{"formula": "gaseous NbO(NH2)3", "case": "name: triamidooxoniobium", "xc": "binary-encounter-Bethe (BEB) theory on Hartree-Fock orbitals with an ωB97M-V threshold", "remark": "not checked against measurements; Hartree-Fock's electronic state may differ from DFT's; a structure keeps a stray imaginary mode", "total ionisation cross section σ_ion for 10 eV electrons [Å²]": 0.144, "total ionisation cross section σ_ion for 12 eV electrons [Å²]": 0.512, "total ionisation cross section σ_ion for 15 eV electrons [Å²]": 1.67, "total ionisation cross section σ_ion for 20 eV electrons [Å²]": 4.34, "total ionisation cross section σ_ion for 30 eV electrons [Å²]": 8.30, "total ionisation cross section σ_ion for 50 eV electrons [Å²]": 11.8}
{"formula": "gaseous AgCl", "case": "name: silver monochloride", "xc": "binary-encounter-Bethe (BEB) theory on Hartree-Fock orbitals with an ωB97M-V threshold", "remark": "not checked against measurements; Hartree-Fock's electronic state may differ from DFT's", "total ionisation cross section σ_ion for 10 eV electrons [Å²]": 0.0144, "total ionisation cross section σ_ion for 12 eV electrons [Å²]": 0.791, "total ionisation cross section σ_ion for 15 eV electrons [Å²]": 1.98, "total ionisation cross section σ_ion for 20 eV electrons [Å²]": 4.01, "total ionisation cross section σ_ion for 30 eV electrons [Å²]": 6.55, "total ionisation cross section σ_ion for 50 eV electrons [Å²]": 8.49}
{"formula": "gaseous Ir(hfac)(CO)2", "case": "name: dicarbonyl(hexafluoroacetylacetonato)iridium", "xc": "binary-encounter-Bethe (BEB) theory on Hartree-Fock orbitals with an ωB97M-V threshold", "remark": "not checked against measurements; Hartree-Fock's electronic state may differ from DFT's", "total ionisation cross section σ_ion for 10 eV electrons [Å²]": 0.141, "total ionisation cross section σ_ion for 12 eV electrons [Å²]": 0.619, "total ionisation cross section σ_ion for 15 eV electrons [Å²]": 1.89, "total ionisation cross section σ_ion for 20 eV electrons [Å²]": 4.57, "total ionisation cross section σ_ion for 30 eV electrons [Å²]": 11.8, "total ionisation cross section σ_ion for 50 eV electrons [Å²]": 20.0}
{"formula": "gaseous LaH(vinyl)2", "case": "name: hydridodivinyllanthanum", "xc": "binary-encounter-Bethe (BEB) theory on Hartree-Fock orbitals with an ωB97M-V threshold", "remark": "not checked against measurements; Hartree-Fock's electronic state may differ from DFT's", "total ionisation cross section σ_ion for 10 eV electrons [Å²]": 0.552, "total ionisation cross section σ_ion for 12 eV electrons [Å²]": 2.24, "total ionisation cross section σ_ion for 15 eV electrons [Å²]": 4.59, "total ionisation cross section σ_ion for 20 eV electrons [Å²]": 8.07, "total ionisation cross section σ_ion for 30 eV electrons [Å²]": 12.5, "total ionisation cross section σ_ion for 50 eV electrons [Å²]": 16.0}
{"formula": "gaseous RuBr2", "case": "name: ruthenium dibromide", "xc": "binary-encounter-Bethe (BEB) theory on Hartree-Fock orbitals with an ωB97M-V threshold", "remark": "not checked against measurements; Hartree-Fock's electronic state may differ from DFT's", "total ionisation cross section σ_ion for 10 eV electrons [Å²]": 0.0146, "total ionisation cross section σ_ion for 12 eV electrons [Å²]": 0.559, "total ionisation cross section σ_ion for 15 eV electrons [Å²]": 2.71, "total ionisation cross section σ_ion for 20 eV electrons [Å²]": 5.86, "total ionisation cross section σ_ion for 30 eV electrons [Å²]": 9.59, "total ionisation cross section σ_ion for 50 eV electrons [Å²]": 12.2}
{"formula": "gaseous IrBr3", "case": "name: iridium tribromide", "xc": "binary-encounter-Bethe (BEB) theory on Hartree-Fock orbitals with an ωB97M-V threshold", "remark": "not checked against measurements; Hartree-Fock's electronic state may differ from DFT's", "total ionisation cross section σ_ion for 10 eV electrons [Å²]": 0.0477, "total ionisation cross section σ_ion for 12 eV electrons [Å²]": 0.439, "total ionisation cross section σ_ion for 15 eV electrons [Å²]": 2.63, "total ionisation cross section σ_ion for 20 eV electrons [Å²]": 6.65, "total ionisation cross section σ_ion for 30 eV electrons [Å²]": 11.6, "total ionisation cross section σ_ion for 50 eV electrons [Å²]": 15.3}
{"formula": "gaseous AuH", "case": "name: gold monohydride", "xc": "binary-encounter-Bethe (BEB) theory on Hartree-Fock orbitals with an ωB97M-V threshold", "remark": "not checked against measurements; Hartree-Fock's electronic state may differ from DFT's", "total ionisation cross section σ_ion for 10 eV electrons [Å²]": 0.00901, "total ionisation cross section σ_ion for 12 eV electrons [Å²]": 0.301, "total ionisation cross section σ_ion for 15 eV electrons [Å²]": 1.09, "total ionisation cross section σ_ion for 20 eV electrons [Å²]": 2.63, "total ionisation cross section σ_ion for 30 eV electrons [Å²]": 4.58, "total ionisation cross section σ_ion for 50 eV electrons [Å²]": 6.05}
{"formula": "gaseous WCl5(NCMe)", "case": "name: (acetonitrile)pentachlorotungsten", "xc": "binary-encounter-Bethe (BEB) theory on Hartree-Fock orbitals with an ωB97M-V threshold", "remark": "not checked against measurements; its ionization threshold is unsure; Hartree-Fock's electronic state may differ from DFT's", "total ionisation cross section σ_ion for 10 eV electrons [Å²]": 0.162, "total ionisation cross section σ_ion for 12 eV electrons [Å²]": 0.492, "total ionisation cross section σ_ion for 15 eV electrons [Å²]": 3.05, "total ionisation cross section σ_ion for 20 eV electrons [Å²]": 8.91, "total ionisation cross section σ_ion for 30 eV electrons [Å²]": 17.1, "total ionisation cross section σ_ion for 50 eV electrons [Å²]": 23.9}
{"formula": "gaseous SiF3(NHtBu)", "case": "name: (tert-butylamino)trifluorosilane", "xc": "binary-encounter-Bethe (BEB) theory on Hartree-Fock orbitals with an ωB97M-V threshold", "remark": "not checked against measurements", "total ionisation cross section σ_ion for 10 eV electrons [Å²]": 0.0181, "total ionisation cross section σ_ion for 12 eV electrons [Å²]": 0.248, "total ionisation cross section σ_ion for 15 eV electrons [Å²]": 0.867, "total ionisation cross section σ_ion for 20 eV electrons [Å²]": 3.50, "total ionisation cross section σ_ion for 30 eV electrons [Å²]": 8.95, "total ionisation cross section σ_ion for 50 eV electrons [Å²]": 14.3}
{"formula": "gaseous WHCl2", "case": "name: dichlorohydridotungsten", "xc": "binary-encounter-Bethe (BEB) theory on Hartree-Fock orbitals with an ωB97M-V threshold", "remark": "not checked against measurements; Hartree-Fock's electronic state may differ from DFT's", "total ionisation cross section σ_ion for 10 eV electrons [Å²]": 0.127, "total ionisation cross section σ_ion for 12 eV electrons [Å²]": 0.377, "total ionisation cross section σ_ion for 15 eV electrons [Å²]": 1.54, "total ionisation cross section σ_ion for 20 eV electrons [Å²]": 4.49, "total ionisation cross section σ_ion for 30 eV electrons [Å²]": 8.10, "total ionisation cross section σ_ion for 50 eV electrons [Å²]": 10.8}
{"formula": "gaseous Pt(PF3)2", "case": "name: bis(trifluorophosphine)platinum", "xc": "binary-encounter-Bethe (BEB) theory on Hartree-Fock orbitals with an ωB97M-V threshold", "remark": "not checked against measurements; Hartree-Fock's electronic state may differ from DFT's", "total ionisation cross section σ_ion for 10 eV electrons [Å²]": 0.125, "total ionisation cross section σ_ion for 12 eV electrons [Å²]": 0.640, "total ionisation cross section σ_ion for 15 eV electrons [Å²]": 1.88, "total ionisation cross section σ_ion for 20 eV electrons [Å²]": 3.90, "total ionisation cross section σ_ion for 30 eV electrons [Å²]": 8.43, "total ionisation cross section σ_ion for 50 eV electrons [Å²]": 13.3}
{"formula": "gaseous MoCl2Br2", "case": "name: dibromodichloromolybdenum", "xc": "binary-encounter-Bethe (BEB) theory on Hartree-Fock orbitals with an ωB97M-V threshold", "remark": "not checked against measurements; Hartree-Fock's electronic state may differ from DFT's", "total ionisation cross section σ_ion for 10 eV electrons [Å²]": 0.179, "total ionisation cross section σ_ion for 12 eV electrons [Å²]": 0.539, "total ionisation cross section σ_ion for 15 eV electrons [Å²]": 2.42, "total ionisation cross section σ_ion for 20 eV electrons [Å²]": 6.90, "total ionisation cross section σ_ion for 30 eV electrons [Å²]": 12.5, "total ionisation cross section σ_ion for 50 eV electrons [Å²]": 16.7}
{"formula": "gaseous InH", "case": "name: indium monohydride", "xc": "binary-encounter-Bethe (BEB) theory on Hartree-Fock orbitals with an ωB97M-V threshold", "remark": "not checked against measurements", "total ionisation cross section σ_ion for 10 eV electrons [Å²]": 0.666, "total ionisation cross section σ_ion for 12 eV electrons [Å²]": 1.28, "total ionisation cross section σ_ion for 15 eV electrons [Å²]": 2.20, "total ionisation cross section σ_ion for 20 eV electrons [Å²]": 3.35, "total ionisation cross section σ_ion for 30 eV electrons [Å²]": 4.46, "total ionisation cross section σ_ion for 50 eV electrons [Å²]": 5.22}
{"formula": "gaseous SiF3(NEtMe)", "case": "name: (ethylmethylamino)trifluorosilane", "xc": "binary-encounter-Bethe (BEB) theory on Hartree-Fock orbitals with an ωB97M-V threshold", "remark": "not checked against measurements", "total ionisation cross section σ_ion for 10 eV electrons [Å²]": 0.0745, "total ionisation cross section σ_ion for 12 eV electrons [Å²]": 0.334, "total ionisation cross section σ_ion for 15 eV electrons [Å²]": 0.850, "total ionisation cross section σ_ion for 20 eV electrons [Å²]": 2.94, "total ionisation cross section σ_ion for 30 eV electrons [Å²]": 7.55, "total ionisation cross section σ_ion for 50 eV electrons [Å²]": 12.2}
{"formula": "gaseous RhH(CO)", "case": "name: carbonylhydridorhodium", "xc": "binary-encounter-Bethe (BEB) theory on Hartree-Fock orbitals with an ωB97M-V threshold", "remark": "not checked against measurements; Hartree-Fock's electronic state may differ from DFT's", "total ionisation cross section σ_ion for 10 eV electrons [Å²]": 0.269, "total ionisation cross section σ_ion for 12 eV electrons [Å²]": 0.779, "total ionisation cross section σ_ion for 15 eV electrons [Å²]": 1.91, "total ionisation cross section σ_ion for 20 eV electrons [Å²]": 3.68, "total ionisation cross section σ_ion for 30 eV electrons [Å²]": 6.32, "total ionisation cross section σ_ion for 50 eV electrons [Å²]": 8.51}
{"formula": "gaseous Se(OMe)2", "case": "name: dimethoxoselenium", "xc": "binary-encounter-Bethe (BEB) theory on Hartree-Fock orbitals with an ωB97M-V threshold", "remark": "not checked against measurements", "total ionisation cross section σ_ion for 10 eV electrons [Å²]": 0.285, "total ionisation cross section σ_ion for 12 eV electrons [Å²]": 0.714, "total ionisation cross section σ_ion for 15 eV electrons [Å²]": 1.72, "total ionisation cross section σ_ion for 20 eV electrons [Å²]": 3.98, "total ionisation cross section σ_ion for 30 eV electrons [Å²]": 7.76, "total ionisation cross section σ_ion for 50 eV electrons [Å²]": 11.1}